Calculated properties

- ordered BaAl₀.₅Ga₁.₅O₄ in P1: DFT (r2SCAN) electron effective mass m* 0.41 m_0
- BaNiZnCl₆ in P312: TASK (remark: doubtful) electron effective mass m* 6.39 m_0